Simulation summary

According to LAK, ScAuSi (P-6m2) (r2SCAN structure) has a Sharvin conductance per unit area through the (0001) plane of 0.0606 ×10¹⁵ S/m², a Sharvin conductance per unit area through the (101̄0) plane of 0.0668 ×10¹⁵ S/m², a Sharvin conductance per unit area through the (112̄0) plane of 0.0669 ×10¹⁵ S/m² and a Sharvin conductance per unit area through the (101̄1) plane of 0.0690 ×10¹⁵ S/m².
According to HSE06 hybrid DFT, Na₂Tl (C222₁) (r2SCAN-relaxed structure, a < c < b) (remark: its Fermi surface is small, so slight doping could change this greatly) has a Sharvin conductance per unit area through the (001) plane of 0.0441 ×10¹⁵ S/m², a Sharvin conductance per unit area through the (100) plane of 0.0471 ×10¹⁵ S/m², a Sharvin conductance per unit area through the (010) plane of 0.0386 ×10¹⁵ S/m², a Sharvin conductance per unit area through the (110) plane of 0.0448 ×10¹⁵ S/m², a Sharvin conductance per unit area through the (101) plane of 0.0458 ×10¹⁵ S/m² and a Sharvin conductance per unit area through the (011) plane of 0.0432 ×10¹⁵ S/m².
At the r²SCAN + SOC level, tetragonal W₅Si₃ (remark: not checked against measurements) shows a Sharvin conductance per unit area through the (001) plane of 0.398 ×10¹⁵ S/m², a Sharvin conductance per unit area through the (100) plane of 0.465 ×10¹⁵ S/m², a Sharvin conductance per unit area through the (110) plane of 0.446 ×10¹⁵ S/m², a Sharvin conductance per unit area through the (101) plane of 0.419 ×10¹⁵ S/m², a Sharvin conductance per unit area through the (111) plane of 0.429 ×10¹⁵ S/m² and an orientation-averaged ballistic conductance per unit area of 0.444 ×10¹⁵ S/m².
At the DFT (PBEsol) level, CrB₄ (Immm) (r²SCAN geometry, a < b < c setting) (remark: the lattice has imaginary phonons at 295 K in one or more functionals) shows a Sharvin conductance per unit area through the (111) plane of 0.190 ×10¹⁵ S/m².
According to r²SCAN + SOC, Lu₇Te (Cmcm) (r²SCAN geometry, a < b < c setting) (remark: a lower, magnetic state may exist) has a Sharvin conductance per unit area through the (111) plane of 0.419 ×10¹⁵ S/m².
According to LAK, LuPd₂Si₂ (I4/mmm) (r2SCAN lattice parameters and atomic positions) has a Sharvin conductance per unit area through the (001) plane of 0.837 ×10¹⁵ S/m², a Sharvin conductance per unit area through the (100) plane of 0.584 ×10¹⁵ S/m², a Sharvin conductance per unit area through the (110) plane of 0.557 ×10¹⁵ S/m², a Sharvin conductance per unit area through the (101) plane of 0.637 ×10¹⁵ S/m² and a Sharvin conductance per unit area through the (111) plane of 0.580 ×10¹⁵ S/m².
At the LAK level, Pd2Be (I4/mmm) (remark: not checked against measurements) shows a Sharvin conductance per unit area through the (001) plane of 0.755 ×10¹⁵ S/m², a Sharvin conductance per unit area through the (100) plane of 0.842 ×10¹⁵ S/m², a Sharvin conductance per unit area through the (110) plane of 0.832 ×10¹⁵ S/m², a Sharvin conductance per unit area through the (101) plane of 0.820 ×10¹⁵ S/m², a Sharvin conductance per unit area through the (111) plane of 0.835 ×10¹⁵ S/m² and an orientation-averaged ballistic conductance per unit area of 0.815 ×10¹⁵ S/m².
At the LAK level, La₄Al₅Br₂ (Cmmm) (geometry optimized at the r²SCAN level, axis convention c < a < b) shows a Sharvin conductance per unit area through the (001) plane of 0.180 ×10¹⁵ S/m², a Sharvin conductance per unit area through the (100) plane of 0.113 ×10¹⁵ S/m², a Sharvin conductance per unit area through the (010) plane of 0.118 ×10¹⁵ S/m², a Sharvin conductance per unit area through the (110) plane of 0.125 ×10¹⁵ S/m², a Sharvin conductance per unit area through the (101) plane of 0.177 ×10¹⁵ S/m² and a Sharvin conductance per unit area through the (011) plane of 0.180 ×10¹⁵ S/m².
At the LAK level, rock-salt LaSb (Fm-3m) (r2SCAN structure) (remark: without dispersion, so weakly bound layers or chains may lie too far apart; its Fermi surface is small, so slight doping could change this greatly) shows a Sharvin conductance per unit area through the (001) plane of 0.0239 ×10¹⁵ S/m², a Sharvin conductance per unit area through the (110) plane of 0.0250 ×10¹⁵ S/m² and a Sharvin conductance per unit area through the (111) plane of 0.0254 ×10¹⁵ S/m².
According to r2SCAN meta-GGA, FeSi-type PtAl (remark: not checked against measurements) has a Sharvin conductance per unit area through the (001) plane of 0.203 ×10¹⁵ S/m², a Sharvin conductance per unit area through the (110) plane of 0.198 ×10¹⁵ S/m², a Sharvin conductance per unit area through the (111) plane of 0.203 ×10¹⁵ S/m² and an orientation-averaged ballistic conductance per unit area of 0.201 ×10¹⁵ S/m².
At the r²SCAN + SOC level, IrIn₃ (Pnma) (geometry optimized at the r²SCAN level, axis convention c < a < b) shows a Sharvin conductance per unit area through the (001) plane of 0.315 ×10¹⁵ S/m², a Sharvin conductance per unit area through the (100) plane of 0.309 ×10¹⁵ S/m², a Sharvin conductance per unit area through the (010) plane of 0.311 ×10¹⁵ S/m², a Sharvin conductance per unit area through the (110) plane of 0.295 ×10¹⁵ S/m², a Sharvin conductance per unit area through the (101) plane of 0.302 ×10¹⁵ S/m² and a Sharvin conductance per unit area through the (011) plane of 0.305 ×10¹⁵ S/m².
According to r2SCAN meta-GGA, Nb4CuSi (P4/mcc) (r2SCAN structure) has a Sharvin conductance per unit area through the (001) plane of 0.673 ×10¹⁵ S/m², a Sharvin conductance per unit area through the (100) plane of 0.413 ×10¹⁵ S/m², a Sharvin conductance per unit area through the (110) plane of 0.428 ×10¹⁵ S/m², a Sharvin conductance per unit area through the (101) plane of 0.615 ×10¹⁵ S/m² and a Sharvin conductance per unit area through the (111) plane of 0.582 ×10¹⁵ S/m².